Simulation summary

Q: What does DFT (LDA) give for Mo3Rh2Co (P-6m2) (at 2 GPa)?
A: The magnetic moment is 0.06 μB/atom.

Task: estimate the DFT-HSE06 result for CoCuGa₂Ir₂Ti₂ (P-4m2, tetragonal).
Answer: magnetic moment 0.17 μB/atom